Simulation summary

1. gaseous V(CF3)4: ωB97M-V//PBE0-D3(BJ) spin multiplicity of the ground state 2
2. gaseous Mn(iPr-amd)⁻, anion of: (N,N'-diisopropylacetamidinato)manganese: ωB97M-V//ωB97X-D3(BJ) ground-state multiplicity 6
3. gaseous Ga(allyl): ωB97M-V//PBE0-D3(BJ) spin multiplicity of the ground state 1
4. gaseous Ga(NEt2): ωB97M-V//PBE0-D3(BJ) spin multiplicity of the ground state 1
5. gaseous Rh(C5Me5)(CO)2: ωB97M-V//PBE0-D3(BJ) spin multiplicity of the ground state 1
6. gaseous Co(EtCp)2⁻, anion of: bis(ethylcyclopentadienyl)cobalt: ωB97M-V//ωB97X-D3(BJ) ground-state multiplicity 3
7. gaseous [CuH]2: ωB97M-V//PBE0-D3(BJ) spin multiplicity of the ground state 1
8. gaseous TiEtCl⁻, rearranged, anion of: chloro(ethyl)titanium: ωB97M-V//ωB97X-D3(BJ) (remark: a ground state's spin is unsure) ground-state multiplicity 4